With r²SCAN+rVV10 with HSE06 band edges, we obtain for monolayer PtS2/NbS2 (remark: this method failed a lab check: a barrier's change between two contacts, against spectra) a barrier height ΦBn of 1.75 eV and a barrier height ΦBp of 0.901 eV. Calculations on the orthorhombic CoGe2(111)/zinc-blende BeTe(100) interface, lattice match 2 with r²SCAN+rVV10 with HSE06 band edges (remark: this method failed a lab check: a barrier's change between two metals on one substrate) yield a barrier height ΦBn of 1.74 eV and a barrier height ΦBp of 0.645 eV. With r²SCAN+rVV10 with HSE06 band edges, we obtain for a film of Ru(0001) on Y2SiO5(001) a barrier height ΦBn of 3.06 eV. Calculations on the cubic TiN(100)/cubic ScF3(100) interface with r²SCAN+rVV10 with HSE06 band edges (remark: this method failed a lab check: a barrier's change between two metals on one substrate) yield a barrier height ΦBn of 1.05 eV and a barrier height ΦBp of 7.75 eV.